Simulation summary

| Formula | Space group | Case | Theory | Result |
|---|---|---|---|---|
| K2NiP2 | Cmcm, #63 | - | r2SCAN | shear modulus 16 GPa; Young's modulus 40 GPa |
| Y3InO6 | R-3, #148 | interstitial Co atom | the study of a defect (r²SCAN, against HSE06's band edges) | defect's formation energy in mid-gap, under the growth that favours it 2.17 eV; interstitial's formation energy in mid-gap, from its element 2.17 eV |